Simulation summary

With HSE06, we obtain for Ba2TiSnO6 (P4/mmm) a calculated bandgap energy of 4.0 eV.